At the r²SCAN level, W diffusion in bulk hcp Ru (remark: this method missed its lab check) shows an Em(W_Ru–V_Ru) of 2.46 eV.